L12 Pt₃In (Pm3̄m, #221), vanadium-on-indium substitution, 1-in-8 replacement by HSE06 => density of states within about 0.4 eV of the Fermi level 0.491 states/eV per atom
Co4 Ge2 La3 Sc1 Si2 (I4mm, #107) by r2SCAN => density of states within about 0.4 eV of the Fermi level 0.532 states/eV per atom, shear modulus (Hill average) 37.75 GPa, Young's modulus (Hill average) 92.78 GPa, Poisson's ratio (Hill average) 0.229, longitudinal speed of sound in a polycrystal 4.107 km/s, transverse speed of sound in a polycrystal 2.435 km/s
rhombohedral neodymium oxide fluoride (112̄0) surface (R3̄m, #166), 3.9 Å thin film by SOGGA => net moment 1.00 μB/atom
MgFeF₄ (magnesium iron fluoride) (C2/c, #15), (001)-oriented surface, 7.1 Å thin film by BEEF-vdW => net moment 0.67 μB/atom
ordered NiGa₀.₈Al₀.₂ (110) surface (P4/mmm, #123), 8.2 Å thin film by LDA => work function 4.86 eV
BaCaCdAs2 (Cmc21), (100) surface, 6.6 Å film by TM => ionization energy 3.75 eV
Pd₅Zn₆ intermetallic (C2/m, #12), (110)-oriented surface, 10.5 Å thin film by HSE06 => calculated band gap 0.00 eV
CuAu₅Sn₄ intermetallic (I4, #79), (110)-oriented surface, 5.9 Å thin film by r2SCAN+SOC (remark: doubtful: it includes the strain energy of another functional's geometry) => surface energy 0.51 J/m2
ScRu₂P₂ (scandium ruthenium phosphide) (I4/mmm, #139), (100)-oriented surface, 6.0 Å thin film by r2SCAN+SOC => surface energy 2.07 J/m2
Y₃AlSe₂ (yttrium aluminum selenide), (001) thin film, ca. 13 Å thick, in the ordered crystal's own setting by optPBE-vdW => density of states within about 0.2 eV of the Fermi level 0.242 states/eV per atom
ordered Sn₀.₂₅Ge₀.₇₅ (100) surface (C2, #5), hydrogen-terminated film, 10.4 Å thick by r2SCAN => surface energy relative to the bulk and H2 molecules 0.362 J/m²
Zr₈Au intermetallic (I4/mmm, #139), (001)-oriented surface, 8.4 Å thin film by HSE06 (remark: doubtful: it includes the strain energy of another functional's geometry) => surface energy 1.47 J/m2